Simulation summary

Formula & Symmetry & Case & Theory & Electron affinity (EA) [eV] \\
\hline
K4BeP2 & R-3m, rhombohedral & (11-20) facet, slab thickness = 13.8 Å & HSE06 & 1.94 \\